Computed values

* Mg2SiO4 (P-3m1), -2.25% uniaxial strain along [1-100]: r²SCAN average transverse strain 0.593 %
* FeMn3Ni3 (R3m), +0.8% uniaxial strain along [0001]: r²SCAN average transverse strain -0.155 %
* rhombohedral In₂Ni₃Se₂ (R3̄m, rhombohedral), +0.5% axial strain in the [11̄00] direction: PBEsol average transverse strain -0.164 %
* trigonal Al₄Ga₃InN₈ (P3m1, trigonal), +2.25% axial strain in the [0001] direction: HSE06 average transverse strain -0.435 %
* trigonal BaO₉Sr₂Ti₃ (P3̄m1, trigonal), +0.8% axial strain in the [112̄0] direction: r²SCAN average transverse strain -0.180 %
* monoclinic Au₂Ga₂Pd₃ (C2/m, monoclinic), -2% axial strain in the [001] direction: r²SCAN (remark: doubtful: the cells may differ in a second way, such as a distortion that only some of them made, so their differences needn't come from the stated change) average transverse strain 1.417 %
* rhombohedral CuScSeTe (R3m, rhombohedral), -3% axial strain in the [112̄0] direction: r²SCAN average transverse strain 1.187 %
* M-Nb₂O₅ (I4/mmm, tetragonal), +2% axial strain in the [110] direction: HSE06 average transverse strain -0.380 %